Relaxed structures from a DFT study of a free-standing 1.28 nm thick (0001) film of WC (P-6m2); 9 atomic layers, both faces W-terminated, with 6.8 N atoms/nm² adsorbed in an ordered layer on the top face

They can include metastable forms, forms that only their symmetry keeps from distorting, and reference structures, such as a clean host or a free molecule. Many lattices were held, and may come from another functional.

A film (8 C, 1 N and 10 W atoms), relaxed in PBEsol:
19
Lattice="4.3746 2.5257 0 -1.4582 2.5257 0 0 0 26.4" pbc="T T F"
W 1.437 2.532 7.616
W 4.353 2.532 7.616
C 1.437 0.849 8.963
C 2.895 3.374 8.963
W 1.434 2.532 10.395
W 4.35 2.532 10.395
C 1.432 0.848 11.805
C 2.889 3.373 11.804
W 1.432 2.533 13.222
W 4.347 2.532 13.222
C 1.432 0.85 14.639
C 2.892 3.377 14.632
W 4.35 2.536 16.045
W 1.423 2.53 16.052
C 1.404 0.836 17.438
C 2.898 3.383 17.464
W 4.323 2.522 18.817
W 1.516 2.586 18.915
N 2.75 1.614 20.033

A film (8 C, 1 N and 10 W atoms), relaxed in PBEsol:
19
Lattice="4.3746 2.5257 0 -1.4582 2.5256 0 0 0 26.4" pbc="T T F"
W 1.45 2.528 7.598
W 4.367 2.528 7.598
C 1.45 0.844 8.945
C 2.909 3.37 8.945
W 1.452 2.529 10.375
W 4.367 2.528 10.376
C 1.452 0.844 11.787
C 2.911 3.371 11.788
W 1.455 2.529 13.2
W 4.37 2.527 13.203
C 1.453 0.843 14.616
C 2.913 3.368 14.624
W 0.001 0.003 16.026
W 1.455 2.535 16.029
C 1.469 0.869 17.405
C 2.913 3.356 17.463
W 2.899 5.009 18.814
W 1.388 2.446 18.896
N 2.975 1.845 19.951

A film (8 C, 1 N and 10 W atoms), relaxed in PBEsol:
19
Lattice="4.3746 2.5257 0 -1.4582 2.5256 0 0 0 26.4" pbc="T T F"
W 1.4 2.521 7.631
W 4.316 2.521 7.631
C 1.399 0.837 8.978
C 2.858 3.363 8.978
W 1.399 2.52 10.414
W 4.315 2.52 10.414
C 1.398 0.836 11.819
C 2.856 3.362 11.82
W 1.399 2.52 13.243
W 4.315 2.52 13.243
C 2.855 3.361 14.647
C 1.398 0.836 14.651
W 1.403 2.523 16.068
W 4.308 2.516 16.07
C 1.393 0.833 17.462
C 2.87 3.37 17.481
W 1.388 2.514 18.906
W 4.335 2.532 18.873
N 1.332 0.798 20.016

A film (8 C, 1 N and 10 W atoms), relaxed in r2SCAN:
19
Lattice="4.3746 2.5257 0 -1.4582 2.5256 0 0 0 26.4" pbc="T T F"
W 1.399 2.521 7.596
W 4.315 2.52 7.596
C 1.399 0.837 8.952
C 2.858 3.363 8.952
W 1.399 2.52 10.397
W 4.315 2.52 10.397
C 1.398 0.836 11.809
C 2.856 3.362 11.81
W 1.399 2.521 13.24
W 4.315 2.52 13.241
C 1.399 0.837 14.656
C 2.855 3.361 14.653
W 1.404 2.523 16.081
W 4.31 2.517 16.084
C 1.401 0.838 17.484
C 2.874 3.372 17.501
W 1.391 2.516 18.942
W 4.33 2.529 18.902
N 1.318 0.79 20.052
